First-principles data

* As1 Cu6 P1 in No. 123: PET-OMAD-S (machine-learned potential) lowest optical phonon at the zone centre (negative if imaginary) 83.01 cm⁻¹
* C1 Cr1 Mo1 N1 in No. 156, +2% biaxial strain in the (0001) plane, other dimensions held: DFT-PBEsol net moment 0.19 μB per atom
* MgAl2O4 in Imma: SevenNet-0 (machine-learned potential) shear modulus (Hill average) 109.6 GPa, Young's modulus (Hill average) 275.5 GPa [expt.: MgAl2O4 (spinel, Fd-3m): shear modulus = 108 GPa (single crystal, 298 K, Hill average from single-crystal elastic constants), Young's modulus = 260 GPa (298 K)]
* B1 N1, free-standing 2D crystal, -0.75% biaxial strain in its plane: DFT-r2SCAN calculated smallest direct gap 5.461 eV
* willemite-II Si3N4 in I-43d, +3% biaxial strain in the (111) plane, other dimensions held: DFT-PBE lowest optical phonon at the zone centre (negative if imaginary) 276.0 cm⁻¹, mean electronic relative permittivity 4.857 [expt.: unstrained Si3N4 (amorphous): electronic permittivity = 3.8]
* Mo1 Se2, free-standing 2D crystal, +2% uniaxial strain in its plane, at right angles to a shortest lattice vector: PET-OMAD-S (machine-learned potential) (remark: without LO-TO splitting) top optical phonon 354 cm⁻¹
* Al1 In2 Sb3 in No. 156: DFT-r2SCAN elastic constant C33 92.83 GPa, elastic constant C44 22.36 GPa, Poisson's ratio (Hill average) 0.275, Vickers hardness (empirical estimate) 3.832 GPa, longitudinal speed of sound in a polycrystal 3.974 km/s, transverse speed of sound in a polycrystal 2.214 km/s
* Nb1 W7 in No. 10: DFT-PBEsol volume 15.9 Å³ per atom
* Bi1 S2 Se2 Ta1 in No. 156, at 3 GPa: PBE+D3(BJ) volume 21.0 Å³ per atom
* cubic SrTiO₃, +1.2% uniaxial strain along [111]: PBE+U calculated smallest direct gap 2.366 eV [expt.: unstrained SrTiO3 (cubic perovskite, Pm-3m): smallest direct gap = 3.75 eV]
* Mg2 O3 Zn1 in No. 164, -0.8% uniaxial strain along [1-100]: DFT-r2SCAN volume 9.4 Å³ per atom
* Ni2 Pd1 Sn1 in No. 225, on the lattice of Ni2AuSn: DFT-PBE density of states at the Fermi level 0.663 states/eV per atom, mean Fermi velocity 5.275 10⁵ m/s, elastic constant C11 115.4 GPa, elastic constant C12 125.9 GPa, elastic constant C44 67.06 GPa
* Cd1 Mg4 O5 in No. 71, at 8 GPa: DFT-PBEsol calculated band gap 2.49 eV
* Al2 Ba1 Hf1 O6 in No. 155, at 4 GPa: SevenNet-l3i5 (machine-learned potential) volume 10.8 Å³ per atom
* CdMgSe2 in P3m1: DFT-PBEsol density 4.495 g/cm³, mean distance to the nearest neighbour 2.593 Å, lattice constant a 4.266 Å, lattice constant c 6.908 Å, mean distance from the Mg site to its 4 nearest neighbours 2.580 Å
* C1 Mo1 in No. 194: DFT-PBE volume 10.5 Å³ per atom